Computed values

compound, space group, method, result
ZnPtTaO6 (zinc platinum tantalum oxide), P4_2nm, DFT-r2SCAN, resistivity times mean free path along worst axis 120 ×10⁻¹⁶ Ω m²; spin polarisation of current -93 %
EuFe2As2 (europium iron arsenide), I4/mmm, DFT-r2SCAN, resistivity times mean free path along worst axis 78.9 ×10⁻¹⁶ Ω m²